Simulation summary

HSE06 run on MgY2Sc (P4mm), (110) surface, 9.9 Å film finished: calculated band gap = 0.00 eV
HISS+SOC run on Cd2HgO3 (Imm2), (010)-oriented surface, 10.8 Å thick layer finished: calculated band gap = 1.51 eV
PBE0@PBE run on BaSrZr2O6 (I-42m), (100) surface, 5.8 Å film finished: calculated band gap = 5.81 eV
HSEsol run on MgBe2P2 (P-3m1), (11-20) surface, 9.1 Å film finished: calculated band gap = 1.45 eV
HSE12s run on TiSiC2 (P-4m2), (100)-oriented surface, 4.8 Å thick layer finished: calculated band gap = 0.00 eV
HSE12 run on ordered InAs0.4P0.4Sb0.2 (P1) finished: calculated band gap = 0.92 eV
HSEsol run on BaSeS (P21/m) finished: calculated band gap = 1.75 eV
HSE06 run on ScAlGe (Cmcm) finished: calculated band gap = 0.00 eV
HISS run on Cd2CuP2O8 (P-1), (001) surface, 13.0 Å film finished: calculated band gap = 5.00 eV
HISS run on La2AlSi (P21/m) finished: calculated band gap = 0.00 eV
HSE06 run on α-RuP4 (P21/c), (010) surface, 11.6 Å film finished: calculated band gap = 0.99 eV [measured: bulk RuP4 (r, CdP4 type, P21/c): band gap = 0.38 eV (powder, 300 to 500 K, thermal gap, twice the resistivity activation energy, resistivity vs temperature)]
r2SCAN+SOC run on Ir2Si (Pnma) finished: calculated band gap = 0.00 eV
SCAN+rVV10 run on Ti6C3SO (C2) finished: calculated band gap = 0.00 eV
HSE06 run on Ta2NbGe2 (P4/mbm) finished: calculated band gap = 0.00 eV
HISS run on Mn3Ir (Pm-3m), (111) surface, 8.2 Å film finished: calculated band gap = 0.00 eV [measured: bulk Mn3Ir (L12 (AuCu3 type), Pm-3m): band gap = 0 eV (metallic, no gap)]
MS-B86bl run on HfTiMoCo (F-43m), (110)-oriented surface, 6.6 Å thick layer finished: calculated band gap = 0.00 eV